Computed values

| Compound | Case | Theory | Remark | Bulk-to-segregation-site energy difference for the solute, substitutional in bulk CuAl2 as reference (negative = exothermic segregation) [eV] |
|---|---|---|---|---|
| Mn replacing Al at the (112)[1-10] STGB in θ-CuAl2 | substituting on the most compressed Al site, one solute atom per 0.83 nm² | r²SCAN | not checked against measurements | -0.18 |